Calculated properties

We ran r2SCAN meta-GGA on Mg6RhCu5 (Cmmm) and found that its orbital-resolved DOS at E_F for Rh 4d (eV⁻¹ per Rh atom) is 0.54 and its orbital-resolved DOS at E_F for Cu 3d (eV⁻¹ per Cu atom) is 0.066. When V3Cr3Mn2 (Pmmm, No. 47) is calculated with r2SCAN meta-GGA, the orbital-resolved DOS at E_F for V 3d (eV⁻¹ per V atom) is 0.62, the orbital-resolved DOS at E_F for Cr 3d (eV⁻¹ per Cr atom) is 0.23 and the orbital-resolved DOS at E_F for Mn 3d (eV⁻¹ per Mn atom) is 0.28. We ran r2SCAN meta-GGA on Nd4MgRu (F-43m) and found that its orbital-resolved DOS at E_F for Nd 5d (eV⁻¹ per Nd atom) is 1.03 and its orbital-resolved DOS at E_F for Ru 4d (eV⁻¹ per Ru atom) is 0.41. We ran r2SCAN meta-GGA on Cr3Si-type Ti3Pt and found that its orbital-resolved DOS at E_F for Ti 3d (eV⁻¹ per Ti atom) is 0.76 and its orbital-resolved DOS at E_F for Pt 5d (eV⁻¹ per Pt atom) is 0.16. When Sr2AuGa4Ge3 (P-4m2, No. 115) is calculated with r2SCAN meta-GGA, the orbital-resolved DOS at E_F for Sr 4d (eV⁻¹ per Sr atom) is 0.26, the orbital-resolved DOS at E_F for Au 5d (eV⁻¹ per Au atom) is 0.083, the orbital-resolved DOS at E_F for Ga 4s (eV⁻¹ per Ga atom) is 0.094, the orbital-resolved DOS at E_F for Ga 4p (eV⁻¹ per Ga atom) is 0.27, the orbital-resolved DOS at E_F for Ge 4s (eV⁻¹ per Ge atom) is 0.068 and the orbital-resolved DOS at E_F for Ge 4p (eV⁻¹ per Ge atom) is 0.19. When W4BeB3 (Pmm2, No. 25) is calculated with r2SCAN meta-GGA, the orbital-resolved DOS at E_F for W 5d (eV⁻¹ per W atom) is 0.60 and the orbital-resolved DOS at E_F for B 2p (eV⁻¹ per B atom) is 0.094. We ran r2SCAN meta-GGA on Zr2NiAl5 (Pbam, No. 55) and found that its orbital-resolved DOS at E_F for Zr 4d (eV⁻¹ per Zr atom) is 0.62, its orbital-resolved DOS at E_F for Ni 3d (eV⁻¹ per Ni atom) is 0.51 and its orbital-resolved DOS at E_F for Al 3p (eV⁻¹ per Al atom) is 0.13. When Ca5Cu3 (P4/mmm, No. 123) is calculated with r2SCAN meta-GGA, the orbital-resolved DOS at E_F for Ca 3d (eV⁻¹ per Ca atom) is 0.76 and the orbital-resolved DOS at E_F for Cu 3d (eV⁻¹ per Cu atom) is 0.055. We ran r2SCAN meta-GGA on YVPd6 (P4/mmm, No. 123) and found that its orbital-resolved DOS at E_F for Y 4d (eV⁻¹ per Y atom) is 0.17, its orbital-resolved DOS at E_F for V 3d (eV⁻¹ per V atom) is 1.54 and its orbital-resolved DOS at E_F for Pd 4d (eV⁻¹ per Pd atom) is 0.19. We ran r²SCAN+rVV10 on YSe3 (Cmcm) and found that its orbital-resolved DOS at E_F for Y 4d (eV⁻¹ per Y atom) is 0.020 and its orbital-resolved DOS at E_F for Se 4p (eV⁻¹ per Se atom) is 0.21. When Cu2TiSn (P4/mmm, No. 123) is calculated with r2SCAN meta-GGA, the orbital-resolved DOS at E_F for Cu 3d (eV⁻¹ per Cu atom) is 0.14, the orbital-resolved DOS at E_F for Ti 3d (eV⁻¹ per Ti atom) is 1.03, the orbital-resolved DOS at E_F for Sn 5s (eV⁻¹ per Sn atom) is 0.021 and the orbital-resolved DOS at E_F for Sn 5p (eV⁻¹ per Sn atom) is 0.14. We ran r2SCAN meta-GGA on Gd4Ni2Zn3 (P2/m, No. 10) and found that its orbital-resolved DOS at E_F for Gd 5d (eV⁻¹ per Gd atom) is 0.74, its orbital-resolved DOS at E_F for Gd 4f (eV⁻¹ per Gd atom) is 0.039, its orbital-resolved DOS at E_F for Ni 3d (eV⁻¹ per Ni atom) is 0.28 and its orbital-resolved DOS at E_F for Zn 3d (eV⁻¹ per Zn atom) is 0.008. When FrLiAm2O4 (Cmcm, No. 63) is calculated with r2SCAN meta-GGA, the orbital-resolved DOS at E_F for Am 6d (eV⁻¹ per Am atom) is 0.043, the orbital-resolved DOS at E_F for Am 5f (eV⁻¹ per Am atom) is 0.74 and the orbital-resolved DOS at E_F for O 2p (eV⁻¹ per O atom) is 0.050. When Y6CoAs2 (Imm2, No. 44) is calculated with r2SCAN meta-GGA, the orbital-resolved DOS at E_F for Y 4d (eV⁻¹ per Y atom) is 0.51, the orbital-resolved DOS at E_F for Co 3d (eV⁻¹ per Co atom) is 0.32, the orbital-resolved DOS at E_F for As 4s (eV⁻¹ per As atom) is 0.009 and the orbital-resolved DOS at E_F for As 4p (eV⁻¹ per As atom) is 0.056. We ran r2SCAN meta-GGA on La6NiRhIr2 (R3, No. 146) and found that its orbital-resolved DOS at E_F for La 5d (eV⁻¹ per La atom) is 0.71, its orbital-resolved DOS at E_F for La 4f (eV⁻¹ per La atom) is 0.076, its orbital-resolved DOS at E_F for Ni 3d (eV⁻¹ per Ni atom) is 0.23, its orbital-resolved DOS at E_F for Rh 4d (eV⁻¹ per Rh atom) is 0.17 and its orbital-resolved DOS at E_F for Ir 5d (eV⁻¹ per Ir atom) is 0.16. When NiRh5Se8 (F-43m, No. 216) is calculated with r2SCAN meta-GGA, the orbital-resolved DOS at E_F for Ni 3d (eV⁻¹ per Ni atom) is 0.87, the orbital-resolved DOS at E_F for Rh 4d (eV⁻¹ per Rh atom) is 0.78 and the orbital-resolved DOS at E_F for Se 4p (eV⁻¹ per Se atom) is 0.40.